compound & symmetry & case & functional & volume [Å³/atom] \\
\hline
IrLaZn & P$\bar{6}$m2 & +0.8% uniaxial strain along [1-100] & SOGGA & 21.0 \\